Computed values

1. methylated amorphous SiO2 (a model of SiOCH), with 2.8 Si-CH3 and 1.4 OH per nm², reaction O-H* + benzaldehyde → O-(benzaldehyde·H)*, 1.45 nm² cell, gas at 10 Pa: transition-state theory on ωB97M-V//r2SCAN+rVV10 (remark: r2SCAN+rVV10 missed its lab check on sticking probabilities; a lower, reacted state exists; one patch of a glass that a learned potential made; the slab may have a lower form) Arrhenius activation energy of the reaction from the adsorbed state (250 °C) 1.74 eV, log10 of the rate constant of the reaction from the adsorbed state in s⁻¹ (250 °C) -4.6, log10 of the reverse rate constant in s⁻¹ (250 °C) -1.3, log10 of the forward rate per site in s⁻¹, ignoring the reverse reaction (250 °C) -10.4